## TiSnSe4, nanosheet, under an in-plane biaxial strain of -1.5%
PW91 results
density of states within about 0.2 eV of the Fermi level: 0.211 states/eV per atom

## tetragonal MnFeCo (I4mm), -2% uniaxial strain parallel to [100]
PBEsol results
density of states within about 0.2 eV of the Fermi level: 1.143 states/eV per atom
mean Fermi velocity: 2.739 10⁵ m/s
largest spin moment on one atom: 2.366 μB
energy relative to the unstrained cell: 2.130 meV/atom
uniaxial stress, positive in tension: -3.137 GPa